Calculated properties

## Si–O bond cleavage in Si(OSiH₃)(OH)₂-OSiH₃ (a cluster model of SiO₂) by H₃PO₄ in aqueous solution, extra explicit waters: 3, etchant: 1 M, mechanism: associative
ωB97M-V/C-PCM//B3LYP-D4 results
remark: this method missed its lab check
Gibbs energy barrier at 25 °C (largest rise from the reactants or any minimum reached first): 69.9 kJ/mol
log10 of the Eyring rate per bond in s⁻¹ (25 °C, 1 mol/L of etchant): 0.5

## amorphous In-Ga-Zn-O (In:Ga:Zn = 2:1:1), In atom (bonded to 5 O; 3.38 Å from the defect) at interstitial H (charge +1; as a hydroxyl; nearest metals In at 2.6 Å, Ga at 2.6 Å, In at 2.6 Å, Ga at 2.6 Å and In at 2.9 Å)
HSE06 on r2SCAN geometries results
remark: such values missed their lab check, which had only other elements; a learned potential made the glass; includes a lasting rearrangement of the glass
quadrupole coupling C_Q of ¹¹⁵In: 210 MHz

## interstitial H near the interface of HfO2/SiO2 on Si0.75Ge0.25(001) strained to Si, 1.0 Å into the Si0.75Ge0.25 from interface 1, the upper (001) face of Si0.75Ge0.25 against SiO2, bonded to 2 Si at charge +1, bonded to 1 Si at charge -1, Fermi level at the VBM of Si0.75Ge0.25, against H2 molecules
DFT-r2SCAN results
remark: one site in one model; probably a metastable form; not checked against measurements
formation energy (charge 0): 1.55 eV

## O vacancy in an Pt(111)/monoclinic HfO₂(010)/Pt(111) stack, monoclinic HfO₂ region, 4.5 Å away from the last atomic plane of the electrode at interface 2, bonded to 3×Hf, 9.4×10¹³ cm⁻²
DFT-HSE06 results
remark: one site in one model; includes a wider rearrangement of the stack; run without spin; only its sign was checked against measurements
shift of the electron barrier (positive if the effective work function rises): -0.41 eV